Simulation summary

Crystal & Case & Functional & Remark & BE(O 1s) relative to E_vac of the surface prior to adsorption (single-line experimental calibration) [eV] & Oxygen 1s core-electron binding energy shift (ΔCEBE) from the same level in the substrate [eV] \\
\hline
hydroxylated wurtzite ZnO(0001), with 5.6 bridging OH per nm² & surface O atom (bonded to H and 2 Zn; donating an H bond to O; 0.1 Å above the adsorbate-free surface's top heavy atom) beside the adsorbed product of the step O-H* + Hf(NMe2)4 → O-Hf(NMe2)3* + HNMe2, coverage 0.92 per nm² & PBEsol ΔSCF on r²SCAN+rVV10 geometries & its lab check passed, but had no case like this; the slab has an unscreened polarization field; the slab's own field lowers the top's lines by roughly 0.2 eV against the substrate's; the product may have lower forms & 533.83 & 0.30 \\